Simulation summary

Crystal, Symmetry, Case, Method, Remark, Result
Ba2Ag2S2Se, C2/m, "(001) surface, 5.9 Å film", HSE06 hybrid DFT, -, specific surface energy 0.27 J m-2
tetragonal Ge2PdRhSr, P4/nmm, "neutral antisite Ge on the Rh sublattice, 30-atom cell, from the pure elements", SG4, doubtful: it includes the strain energy of another functional's geometry, defect formation enthalpy ΔHf 1.29 eV
Zr5Te4, I4/m, "Lu substituting for Zr (7-fold site), 1 in 15", HSE06 hybrid DFT, -, D(E) averaged from about 0.4 eV below to about 0.4 eV above EF 0.534 states/eV per atom
arsenic dioxide, -, freestanding sheet, HSEsol, -, ionization potential 9.94 eV